Calculated properties

With r²SCAN, we obtain for Sr2(NO3)(OH)3 (P-62m, hexagonal) a ⟨V_Bader⟩(Sr) of 16.2 Å^3, a ⟨V_Bader⟩(N) of 5.9 Å^3, a ⟨V_Bader⟩(H) of 2.6 Å^3 and a ⟨V_Bader⟩(O) of 14.6 Å^3.